With PBEsol, we obtain for a 3-atom Mn cluster on bare TiN(100) (unreacted with the surface) (remark: the same calculation in r2SCAN+rVV10 missed its lab check; its magnetic state differs between methods) an energy of the heaped or upright form less the flat-lying form of 0.15 eV.
With PBEsol, we obtain for Pt_5/MgO(100) (clean surface) (not reacted with the substrate) (remark: the same calculation in r2SCAN+rVV10 missed its lab check; the flat form may be barely stable, or a saddle) an energy of the heaped or upright form less the flat-lying form of -2.38 eV.